First-principles data

r²SCAN gives the (110) surface of CrFeSi (chromium iron silicide) (F4̄3m, No. 216) (thickness t = 9.4 Å) a surface energy of 3.01 J/m2.

GGA-PBEsol predicts that the (001) surface of TiCoAl (Cmcm) (10.0 Å film) has a density of states within about 0.2 eV of the Fermi level of 0.907 states/eV per atom.

N12-SX predicts that a slab model of the (100) surface of BaCuSF (about 8 Å thick, with bromine in place of the outermost fluorine) has a theoretical smallest direct gap of 2.736 eV.

GGA-PBEsol gives a neutral missing zinc atom (site 4 of 5) in CdZn₅S₅Se (Cm, No. 8) (36-site supercell, all Δμ = 0 relative to the elemental phases) a formation energy of 4.00 eV.

r2SCAN+rVV10 gives vanadium incorporated on the titanium sublattice in Ba₂ZrTiO₆ (barium zirconium titanium oxide) (Fm3̄m, No. 225) (site fraction 1/4) a net spin moment of the cell of 1 μB and a largest spin moment on one atom of 0.841 μB.

GGA-PBEsol gives In₃NAsSb (Cm, No. 8) a lattice constant a of 7.055 Å, a lattice constant b of 4.097 Å, a lattice constant c of 10.54 Å, a density of 6.055 g/cm³, a mean distance to the nearest neighbour of 2.434 Å and a mean distance from As to its 4 nearest neighbours of 2.582 Å.

rVV10 predicts that Hf2Zr2SnS10 (C2/m) has a lowest optical phonon at the zone centre (negative if imaginary) of 33.94 cm⁻¹.

GGA-PBEsol gives the (110) intermetallic YScIrNi surface (F4̄3m, No. 216) (thickness t = 9.2 Å) a density of states within about 0.2 eV of the Fermi level of 0.605 states/eV per atom.

HSE gives K₂LiInAs₂ (potassium lithium indium arsenide) (Cmce, No. 64) a theoretical band gap of 1.35 eV.

PBEsol+D3(BJ) predicts that As2SSe2 (R-3m) (remark: without LO-TO splitting) has a highest zone-center phonon frequency of 267 cm-1.

LDA predicts that the (100) surface of Sn₃Ge₄ (tin germanide) (C2/m, No. 12) (hydrogen-terminated film, 14.1 Å thick) has a density of states within about 0.2 eV of the Fermi level of 0.018 states/eV per atom.

r²SCAN gives gallium incorporated on the zinc sublattice in intermetallic Sr₅Mg₄Zn (P4/mmm, No. 123) (site fraction 1/4) a density of states within about 0.4 eV of the Fermi level of 0.798 states/eV per atom.

PBEsol+DMFT predicts that TaMoN₂ (tantalum molybdenum nitride) (P2, No. 3) has a theoretical band gap of 0.00 eV.

GGA-PBEsol predicts that In₂SbSe (P4/mmm, No. 123) has a density of states within about 0.4 eV of the Fermi level of 0.332 states/eV per atom.

GGA-PBEsol gives intermetallic CoAgAl₂ (I4̄m2, No. 119) a density of states within about 0.4 eV of the Fermi level of 0.486 states/eV per atom.

r²SCAN predicts that the (110) intermetallic TiCoNiGa surface (F4̄3m, No. 216) (thickness t = 6.1 Å) (remark: doubtful: it includes the strain energy of another functional's geometry) has a surface energy of 2.12 J/m2.

HSE gives a (110) film of Mg3La4Sc (about 11 Å thick) a theoretical band gap of 0.00 eV.

HSE predicts that iridium incorporated on the germanium sublattice in GeAs₂Te₄ (R3̄m, No. 166) (site fraction 1/4) (remark: doubtful: it includes the strain energy of another functional's geometry) has a substitution energy of -0.07 eV.

r²SCAN gives La2Ir4GaAs3 (P-4m2) a density of states within about 0.4 eV of the Fermi level of 0.530 states/eV per atom.

GGA-PBEsol predicts that a neutral missing rubidium atom in RbHS (P2₁/m, No. 11) (calculated in a cell of 36 atoms) has a mean outward shift of the defect site's first shell of neighbours of -0.080 Å and a largest shift of a host atom of 0.685 Å.

HSE gives the (100) intermetallic Y₄CuIn surface (P2₁/m, No. 11) (thickness t = 10.4 Å) (remark: doubtful: it includes the strain energy of another functional's geometry) a surface energy of 1.07 J/m2.

HSE predicts that intermetallic SrCaPt₂Al₆ (Amm2, No. 38) has a volume of 20.3 Å³/atom.

r²SCAN predicts that a neutral missing cadmium atom (next to 3 O and 1 S) in Cd₂OS (P3m1, No. 156) (calculated in a cell of 36 atoms) (remark: doubtful: the moment doesn't fit the electron count, so bands are partly filled on this k-mesh) has a net spin moment of the cell of 1 μB and a largest spin moment on one atom of 0.101 μB.

LAK gives Ge substituting for Al (site 4 of 4) in InAl2P3 (P3m1) (1 in 16) (remark: doubtful: the moment doesn't fit the electron count, so bands are partly filled on this k-mesh) a net spin moment of the cell of 0.556 μB and a largest spin moment on one atom of 0.111 μB.